Computed values

DFT (PBEsol) run on two-dimensional NbOBr₂ monolayer with the NbOI₂-type lattice, at +4% strain along the metal-oxygen chain axis with the other axis held, relaxed from a polar start (remark: not checked against measurements) finished: E_VBM − E_vac (top side) = -5.617 eV, E_CBM − E_vac (top side) = -4.492 eV
r2SCAN+rVV10 run on antiparallel bilayer of WSi2N4 in AbBcBbA CbBaBbC stacking, stacking written from the bottom layer up, anion sites capitalized (remark: not checked against measurements) finished: valence-band maximum (VBM) at Γ vs. vacuum above the slab = -5.187 eV, VBM weight on layer 1 from the bottom = 50 %, VBM weight on layer 2 from the bottom = 50 %, E_C(K) − E_vac,top = -2.960 eV, layer-resolved CBM weight (layer 1, numbered bottom to top) = 50 %, layer-resolved CBM weight (layer 2, numbered bottom to top) = 50 %
rev-vdW-DF2 with spin-orbit coupling run on 2L MoS₂ (3R, AbA/BcB), with -4% biaxial strain applied, stacking notation starts at the bottom, capitals mark anions (remark: not checked against measurements) finished: valence band edge E_v(K) relative to the vacuum above the top surface = -5.923 eV, VBM weight on layer 1 from the bottom = 1 %, VBM weight on layer 2 from the bottom = 99 %, CBM at 0.54 of Γ→K vs. vacuum (top surface) = -4.576 eV, layer-resolved CBM weight (layer 1, numbered bottom to top) = 57 %, layer-resolved CBM weight (layer 2, numbered bottom to top) = 43 %
r2SCAN+rVV10 run on a 5-layer stack of WSe2 in AbA BcB CaC AbA BaB stacking, sites lettered from the bottom, anions in capitals (remark: not checked against measurements) finished: valence-band maximum (VBM) at Γ vs. vacuum above the slab = -5.103 eV, VBM weight on layer 1 from the bottom = 1 %, VBM weight on layer 2 from the bottom = 10 %, VBM weight on layer 3 from the bottom = 33 %, VBM weight on layer 4 from the bottom = 43 %, VBM weight on layer 5 from the bottom = 12 %
r2SCAN+rVV10 run on R-type H-MoTe₂ homobilayer with AbA BcB registry, with +2% biaxial strain applied, stacking notation starts at the bottom, capitals mark anions (remark: not checked against measurements) finished: valence-band maximum (VBM) at Γ vs. vacuum above the slab = -4.978 eV, VBM weight on layer 1 from the bottom = 46 %, VBM weight on layer 2 from the bottom = 54 %, E_C(K) − E_vac,top = -4.210 eV, layer-resolved CBM weight (layer 1, numbered bottom to top) = 100 %, layer-resolved CBM weight (layer 2, numbered bottom to top) = 0.00 %
DFT (LDA) run on a parallel bilayer of MoSi2N4 in AbBcBbA BcCaCcB stacking, sites lettered from the bottom, anions in capitals (remark: not checked against measurements) finished: E_VBM − E_vac (top side) = -5.409 eV, E_CBM − E_vac (top side) = -3.813 eV
HSE06 on r2SCAN+rVV10 geometries run on α-In₂Se₃-structured In₂S₃ single layer, biaxial strain ε = -1%, relaxation started from a polar configuration, tetrahedrally coordinated metal below and octahedrally coordinated metal above (remark: not checked against measurements; another form is lower than the polar one) finished: top of the valence band at 0.21 of the distance from Γ to M referred to the vacuum level above = -7.699 eV, CBM at Γ vs. vacuum (top surface) = -5.586 eV
DFT (LDA) run on 5-layer stack of BN in Ab Ca Bc Ca Ac stacking, stacking written from the bottom layer up, anion sites capitalized (remark: not checked against measurements) finished: E_VBM − E_vac (top side) = -6.035 eV, E_CBM − E_vac (top side) = -1.983 eV
r2SCAN+rVV10 run on bilayer of WSSe (Se-W-S from the bottom) on WSSe (S-W-Se from the bottom) in AbA BaB stacking, stacking written from the bottom layer up, anion sites capitalized (remark: not checked against measurements) finished: valence-band maximum (VBM) at Γ vs. vacuum above the slab = -5.835 eV, VBM weight on layer 1 from the bottom = 50 %, VBM weight on layer 2 from the bottom = 50 %, CBM at 0.55 of Γ→K vs. vacuum (top surface) = -4.271 eV, layer-resolved CBM weight (layer 1, numbered bottom to top) = 50 %, layer-resolved CBM weight (layer 2, numbered bottom to top) = 50 %
optB86b-vdW run on parallel bilayer of WSi2N4 on MoSi2N4 in AbBcBbA CaAbAaC stacking, registry given bottom first, anions in caps, strained to a shared lattice constant a (remark: not checked against measurements) finished: E_VBM − E_vac (top side) = -5.325 eV, E_CBM − E_vac (top side) = -3.940 eV
optB86b-vdW run on 2L MoSe₂ (3R, AbA/BcB), with +2% biaxial strain applied, stacking notation starts at the bottom, capitals mark anions (remark: not checked against measurements) finished: E_VBM − E_vac (top side) = -5.223 eV, E_CBM − E_vac (top side) = -4.298 eV
optB86b-vdW run on a parallel bilayer of HfS2 in AbC BcA stacking, sites lettered from the bottom, anions in capitals (remark: not checked against measurements) finished: E_VBM − E_vac (top side) = -6.447 eV, E_CBM − E_vac (top side) = -5.411 eV